formula  space group  system  theory  remark  result
scandium trialuminide  -  (2 2 1) slab, L12 structure, unreconstructed, vicinal to (111), second lowest-energy edge termination in PBEsol at midway chemical potentials, whose least coordinated atom is Al with 7 neighbours, with 0.33 fewer Sc atoms per period than the crystal and its terraces would have  DFT (PBEsol)  not checked against measurements  surface energy γ (chemical potentials midway between the pure elements' limits) 1.6 J m⁻²
free-standing (110) slab of polar orthorhombic (Pca21) HfO₂ with 8 cation layers  -  biaxially strained by -1.5%, bare surfaces, polar axis [001]  r²SCAN on r²SCAN+rVV10 geometries  not checked against measurements  surface energy γ (mean of both faces, relative to the equally strained crystal) 1.9 J m⁻²; energy above the unstrained bulk P21/c phase 618.9 meV per cation; parent-crystal energy at the film's strain, referenced to the bulk monoclinic P21/c phase at zero strain 91.7 meV per cation; magnitude of the vacuum-level step across the film 0.01 eV
zirconium trialuminide  I4/mmm  (0 0 1) slab, outer planes as cut: Al2/Zr/Al/Al2 at depths of 0.0/2.1/2.2/4.3 Å, axes: 4.0 × 4.0 × 17.3 Å  RPBE//rev-vdW-DF2  not checked against measurements  surface energy γ (at mid-range chemical potentials) 1.4 J m⁻²
isolated slab with 6 metal-atom layers built from bulk P42/nmc Hf₀.₅Zr₀.₅O₂ in the (110) orientation  -  indexing cell: 3.6 × 3.6 × 5.2 Å, cation order: alternating Hf/Zr planes, HCl coverage: 1 per 26 Å² cell on each face  LDA on r²SCAN+rVV10 geometries  not checked against measurements; it may have no barrier to the lower form; only metastable  surface energy γ (mean of both faces, relative to the crystal and free HCl at 0 K) 0.8 J m⁻²; E_rel w.r.t. monoclinic P21/c bulk and HCl(g) at 0 K 297.4 meV per cation; ΔE per adsorbed HCl with respect to the clean film (negative when adsorption is favored) -2.306 eV
nickel disilicide  -  (2 2 1) slab, fluorite structure, unreconstructed, terrace ending in a whole Si-Ni-Si layer, vicinal to (111), second lowest-energy edge termination in PBEsol at midway chemical potentials, whose least coordinated atom is Ni with 4 neighbours, with 1 fewer Si atom per period than the crystal and its terraces would have  LDA on rescaled PBEsol geometries  not checked against measurements  surface energy γ (chemical potentials midway between the pure elements' limits) 1.6 J m⁻²
free-standing (100) slab of polar orthorhombic (Pca21) ZrO₂ with 6 cation layers  -  biaxially strained by -3%, bare surfaces, polar axis [001]  r²SCAN+rVV10  not checked against measurements  surface energy γ (mean of both faces, relative to the equally strained crystal) 1.9 J m⁻²; energy above the unstrained bulk P21/c phase 577.5 meV per cation; parent-crystal energy at the film's strain, referenced to the bulk monoclinic P21/c phase at zero strain 109.4 meV per cation; magnitude of the vacuum-level step across the film 0.00 eV
free-standing α-Al₂O₃(01-12) thin film (corundum, R-3c, 6 cation layers)  -  4.8 x 4.8 x 13.0 Å reference cell for hkl, uncovered surfaces  one-shot HSE06 on r²SCAN+rVV10 orbitals and geometries  not checked against measurements  surface energy γ (mean of both faces) 1.8 J m⁻²; energy relative to the bulk α (corundum, R-3c) phase 456.6 meV per cation
nickel monosilicide  Pnma  (1 0 0) slab, outer planes as cut: Si/Si/Ni/Ni at depths of 0.0/0.7/1.6/1.7 Å, axes: 5.2 × 3.4 × 5.6 Å  RPBE//rev-vdW-DF2  not checked against measurements  surface energy γ (at mid-range chemical potentials) 2.0 J m⁻²
RuAl  Pm-3m  (2 -1 1) surface, unreconstructed, vicinal to Al-ended (100), lowest-energy edge termination in PBEsol at midway chemical potentials, whose least coordinated atom is Al with 6 neighbours, stoichiometric  LDA on rescaled PBEsol geometries  not checked against measurements  surface energy γ (chemical potentials midway between the pure elements' limits) 2.2 J m⁻²
ruthenium  P6₃/mmc  (1 1 -2 14) surface plane, vicinal to (0001), no surface reconstruction  LDA on rescaled PBEsol geometries  not checked against measurements  surface energy γ 3.6 J m⁻²
iridium  Fm-3m  (1 0 0) slab, unreconstructed surface  DFT (PBEsol)  not checked against measurements  surface energy γ 3.3 J m⁻²
freestanding (10-10)-oriented film of wurtzite GaN (P63mc, 5 cation layers thick)  -  bare surfaces  r²SCAN+rVV10  not checked against measurements  surface energy γ (mean of both faces) 2.1 J m⁻²; total energy with respect to the bulk wurtzite structure (space group P63mc) 431.9 meV per cation; magnitude of the vacuum-level step across the film 0.00 eV
nickel monoaluminide  Pm-3m  (5 5 -1) surface plane, miscut from (110), not reconstructed, energetically preferred edge in PBEsol at the middle of the chemical potential range, most undercoordinated atom aluminum with 7 neighbors, 0.5 Al atoms per period above the bulk-plus-terrace count  r²SCAN+rVV10 on rescaled PBEsol geometries  not checked against measurements  surface energy γ (chemical potentials midway between the pure elements' limits) 2.1 J m⁻²
6-cation-layer unsupported (112) slab of anatase TiO₂ (space group I41/amd)  -  1 × (O → 2 F) per face per cell, cell area 29 Å²  one-shot HSE06 on r²SCAN+rVV10 orbitals and geometries  not checked against measurements  surface energy γ (mean of both faces, relative to the crystal and free HF and H2O at 0 K) 0.1 J m⁻²; ΔE_rxn per O exchanged for 2 F (clean-slab reference, HF consumed, H₂O formed, negative if favored) -1.451 eV; IP − IP_bare (each from the bulk valence band edge and averaged over both faces) 0.61 eV
ZrSi2  Cmcm  (130) surface, outer planes as cut: Si/Zr/Si/Si at depths of 0.0/0.2/0.3/1.2 Å, axes: 3.7 × 14.8 × 3.7 Å  rev-vdW-DF2  not checked against measurements  surface energy γ 1.7 J m⁻²